At the r²SCAN level, La2MgPd (P4/mmm) shows a real part of the relative permittivity at 633 nm of -2.3 and an imaginary part of the dielectric constant at a wavelength of 633 nm of 15. According to r²SCAN, Mg2In6Sn (P-1, #2) has an average Bader charge of Mg of 1.45 e, an average Bader charge of In of -0.37 e and an average Bader charge of Sn of -0.70 e. According to r²SCAN, La6Ag5Sn (Immm) has a plasma energy ħω_p of 2.54 eV, an RMS Fermi velocity of 2.68 ×10⁵ m/s, a resistivity–mean free path product (ρλ) of 23.6 ×10⁻¹⁶ Ω m², a min. plasma freq. of 2.38 eV, a largest principal plasma frequency of 2.62 eV and a resistivity × MFP along the best axis of 22.4 ×10⁻¹⁶ Ω m². At the r²SCAN level, TmCu4Al8 (I4/mmm, #139) shows a CIELAB lightness of 85, a redness (a*) of 0.00, a b* coordinate in CIELAB colour space of -1 and a colour coordinate C* (CIELAB) of 1.